Calculated properties

We ran r²SCAN+rVV10 on PuLi2NaCl8 (P-1) and found that its on-site magnetic moment m_Pu is 3.20 Bohr magnetons.

We ran r²SCAN+U on UBaK2I8 (P2/m) and found that its on-site magnetic moment m_U is 2.05 Bohr magnetons.

We ran r2SCAN on Mn2AsP (Pmma) and found that its on-site magnetic moment m_As is -0.15 Bohr magnetons and its on-site magnetic moment m_P is -0.17 Bohr magnetons.

We ran r²SCAN+rVV10 on KAgAuBr6 (P1) and found that its on-site magnetic moment m_Ag is 0.29 Bohr magnetons.

We ran r2SCAN on Fe2IrGa (F-43m) and found that its on-site magnetic moment m_Ir is 0.41 Bohr magnetons and its on-site magnetic moment m_Ga is -0.05 Bohr magnetons.

We ran r²SCAN+rVV10 on Rb3BiPu3S8 (R-3m) and found that its on-site magnetic moment m_Pu is 4.51 Bohr magnetons.

We ran r2SCAN on AlMnAg2S4 (I-4) and found that its on-site magnetic moment m_Mn is 3.90 Bohr magnetons and its on-site magnetic moment m_S is -0.05 Bohr magnetons.

We ran r2SCAN on Nb4FeSe8 (P6_3/mmc) and found that its on-site magnetic moment m_Fe is 3.24 Bohr magnetons.